Computed values

compound & symmetry & case & measured & functional & result \\
\hline
Ni$_2$SnSb & #187 & - & - & MACE-MPA-0 (machine-learned potential) & lowest optical phonon at the zone centre (negative if imaginary) 127.0 cm⁻¹ \\
V$_2$GaC & #160 & - & - & HSE06 & lowest optical phonon at the zone centre (negative if imaginary) 128.1 cm⁻¹ \\
Rb$_2$KTlI$_4$ & #10 & +1.2% uniaxial strain parallel to [100] & - & PBEsol & lowest optical phonon at the zone centre (negative if imaginary) 22.09 cm⁻¹; mean electronic relative permittivity 3.459; long-wavelength refractive index (mean over directions) 1.860 \\
Fe$_3$PbGe$_2$ & #187 & constrained to the Fe$_3$Sn$_2$Pb lattice & - & r2SCAN & lowest optical phonon at the zone centre (negative if imaginary) 74.92 cm⁻¹ \\
LaPt$_2$Ge$_2$ & #139 & - & - & rev-vdW-DF2 & lowest optical phonon at the zone centre (negative if imaginary) -60.34 cm⁻¹ \\
CuAu$_2$ & #12 & constrained to the PdAu$_2$ lattice & - & SevenNet-l3i5 (machine-learned potential) & lowest optical phonon at the zone centre (negative if imaginary) 38.38 cm⁻¹ \\
NiO$_2$ (nickel(IV) oxide) & #186 & - & - & HSE06+D3 & lowest optical phonon at the zone centre (negative if imaginary) 20.91 cm⁻¹ \\
TaPd$_2$ & #139 & - & - & WC & lowest optical phonon at the zone centre (negative if imaginary) 130.7 cm⁻¹ \\
YMnSi & #129 & - & - & rVV10 & lowest optical phonon at the zone centre (negative if imaginary) 127.6 cm⁻¹ \\
LiZrSe$_2$ & #164 & -0.75% uniaxial strain parallel to [0001] & - & r2SCAN & lowest optical phonon at the zone centre (negative if imaginary) 144.8 cm⁻¹ \\
SrNiTeO6 & P312 & +3.6% biaxial strain in the (0001) plane, other dimensions held & - & r2SCAN & lowest optical phonon at the zone centre (negative if imaginary) 108.9 cm⁻¹; mean electronic relative permittivity 4.971; long-wavelength refractive index (mean over directions) 2.230 \\
Ag$_2$ZnSiO$_4$ & #7 & -1% uniaxial strain parallel to [001] & - & r2SCAN & lowest optical phonon at the zone centre (negative if imaginary) 39.52 cm⁻¹ \\
Sc2AsPSe6Te2 & P1 & - & - & PET-OMat-S (machine-learned potential) & lowest optical phonon at the zone centre (negative if imaginary) 32.17 cm⁻¹ \\
Mn$_2$FeCoAl$_8$ & #139 & - & - & PBEsol & lowest optical phonon at the zone centre (negative if imaginary) 146.4 cm⁻¹ \\
Cu3N & Pm-3m & +1.5% uniaxial strain along [111] & - & PBEsol & lowest optical phonon at the zone centre (negative if imaginary) 82.98 cm⁻¹ \\
La$_2$Hf$_2$O$_5$Se$_2$ & #139 & - & - & PBEsol & lowest optical phonon at the zone centre (negative if imaginary) 43.90 cm⁻¹; mean electronic relative permittivity 5.803; long-wavelength refractive index (mean over directions) 2.409; birefringence (extraordinary less ordinary index) -0.136 \\
TiRuV$_2$N$_4$ & #156 & - & - & PBEsol & lowest optical phonon at the zone centre (negative if imaginary) 94.73 cm⁻¹ \\
Mo$_2$AlC MAX phase & - & - & - & PBEsol & lowest optical phonon at the zone centre (negative if imaginary) 79.17 cm⁻¹ \\
chalcopyrite zinc tin diarsenide & #122 & - & thermal conductivity = 15 W/(m K) (chalcopyrite, 300 K) & PBEsol & lowest optical phonon at the zone centre (negative if imaginary) 59.16 cm⁻¹; mean lattice thermal conductivity at 300 K 15.39 W/(m K); lattice thermal conductivity across the c axis at 300 K 15.02 W/(m K); lattice thermal conductivity along the c axis at 300 K 16.13 W/(m K); mean lattice thermal conductivity at 300 K with a single isotope of each element 15.80 W/(m K) \\
VAl$_2$W$_3$ & #123 & - & - & MACE-MPA-0 (machine-learned potential) & lowest optical phonon at the zone centre (negative if imaginary) 78.92 cm⁻¹ \\
Cd$_4$Zn$_2$SeS$_3$Te$_2$ & #5 & under biaxial strain of -3% in the (001) plane & - & MACE-MPA-0 (machine-learned potential) & lowest optical phonon at the zone centre (negative if imaginary) 29.77 cm⁻¹ \\
HfZrN & #65 & - & - & PBEsol & lowest optical phonon at the zone centre (negative if imaginary) 29.19 cm⁻¹ \\
HfPdZn$_2$ & #216 & - & - & PBEsol & lowest optical phonon at the zone centre (negative if imaginary) 127.1 cm⁻¹ \\
LiCaRuGa3 & R3m & -0.75% biaxial strain in the (0001) plane & - & PBEsol & lowest optical phonon at the zone centre (negative if imaginary) 107.2 cm⁻¹ \\